First-principles data

Compound, Space group, expt., Method, Compression modulus [GPa]
CsRb4I5, "Immm, orthorhombic", -, DFT (PBEsol), 11
SrAuP, "P-6m2, hexagonal", -, PET-OMat-S (machine-learned potential), 66
Mg2Cd4S5Te, Cm, -, PET-OMAD-S (machine-learned potential), 54
Ti8InPbSn2, "Imm2, orthorhombic", -, PET-OMAD-S (machine-learned potential), 107
Sc5IrZn4, P4/mmm, -, MACE-MPA-0 (machine-learned potential), 74
AgInGeO4, "I-4, tetragonal", -, SevenNet-l3i5 (machine-learned potential), 54
TiV2, "P63/mmc, hexagonal", -, PET-OMAD-S (machine-learned potential), 144
TaNbS5, C2, -, PET-OMAD-S (machine-learned potential), 41
CaHOAt, "C2/m, monoclinic", -, PET-MAD-S 1.6 (machine-learned potential), 24
ScAgSe2, "P-3m1, trigonal", -, r2SCAN meta-GGA, 69
Cs8Ag3AuBi4, "C2/m, monoclinic", -, PET-OMAD-S (machine-learned potential), 13
Pt2Co4NiIr3Al10, Cm, -, MACE-MPA-0 (machine-learned potential), 200
Fe4Pt3Ni, "P4/mmm, tetragonal", -, DFT (PBEsol), 227
HfZr3Ni4Ga2Sb2, "C2, monoclinic", -, SevenNet-l3i5 (machine-learned potential), 126
Cs2TaBr3ClI2, "Fmm2, orthorhombic", -, r2SCAN meta-GGA, 11
Cd2Hg2ZnSe5, "Cm, monoclinic", -, Stillinger-Weber (force field), 55
Ti4C2GeSn, "P-6m2, hexagonal", -, PET-OMat-S (machine-learned potential), 142
Rb2GeClBr3, "Immm, orthorhombic", -, optB88-vdW, 22
Cu3SbTe4, "I-42m, tetragonal", -, PET-OMat-S (machine-learned potential), 50
SrSi2 (strontium disilicide), "P-3m1, trigonal", "SrSi2 (SrSi2 type, P4332): bulk modulus = 50.3 GPa", r2SCAN meta-GGA, 62
Sc4SiSe3, "I4/mmm, tetragonal", -, DFT (PBEsol), 88
VNi2Si3, P-4m2, -, DFT (PBEsol), 172
TiMoSi, "P-62m, hexagonal", -, DFT (PBEsol), 198
SrZnRhSn2, "P4/nmm, tetragonal", -, MACE-MPA-0 (machine-learned potential), 57